Calculated properties

2-atom Mo cluster on TiN(111) terminated by a complete O layer at the positions of the next N layer, unreacted with the surface
functional: r2SCAN+rVV10
remark: this method missed its lab check; an idealized termination
energy of the heaped or upright form less the flat-lying form: 0.64 eV